| compound | case | functional | remark | momentum-transport cross section for collisions at 100 eV [Å²] | momentum-transport cross section for collisions at 300 eV [Å²] | momentum-transport cross section for collisions at 1000 eV [Å²] | momentum-transport cross section for collisions at 3000 eV [Å²] |
|---|---|---|---|---|---|---|---|
| an isolated pair of neutral O and Tl atoms | lowest electronic state found, classical scattering by the repulsive part of the potential, by centre-of-mass energy | scalar-relativistic MP2 | not checked against measurements | 3.24 | 1.97 | 1.01 | 0.488 |
| neutral Cr atom interacting with a neutral Cs atom in vacuum | lowest electronic state obtained, classical binary collision, repulsive part of the potential only, energy in the centre-of-mass frame | scalar-relativistic CCSD(T) | not checked against measurements; less sure, as one determinant describes the pair poorly | 4.70 | 2.88 | 1.51 | 0.785 |
| neutral P atom interacting with a neutral Ge atom in vacuum | lowest electronic state obtained, classical binary collision, repulsive part of the potential only, energy in the centre-of-mass frame | scalar-relativistic ωB97M-V | not checked against measurements | 3.26 | 1.89 | 0.976 | 0.456 |
| neutral Ne atom interacting with a neutral Mg atom in vacuum | lowest electronic state obtained, classical binary collision, repulsive part of the potential only, energy in the centre-of-mass frame | scalar-relativistic CCSD(T) | not checked against measurements | 2.27 | 1.16 | 0.465 | 0.185 |